First-principles data

Calculations on Sr₃CoIrO₆ in C2/c with r2SCAN+U yield an electron effective mass for density of states calculations of 11 m_e, a conduction band effective density of states N_c at 300 K of 9.4e+20 cm⁻³, an E(next same-spin CB) − E(lowest CB) of 0.00 eV, an absolute energy difference between the majority- and minority-spin conduction band edges of 2.57 eV, an effective hole mass of 4.4 m_e and a m_dh* of 5.0 m_e.

With r2SCAN meta-GGA, we obtain for BaCuAl₆ in P4/mmm a reflectance (λ = 450 nm) of 61 %, a reflectance (λ = 550 nm) of 57 %, a reflectance (λ = 633 nm) of 56 % and a reflectance (λ = 650 nm) of 55 %.